First-principles data

crystal; symmetry; method; formation energy per atom [eV/atom]
Sn3SeS2; C2/c, No. 15; r²SCAN+rVV10; -0.4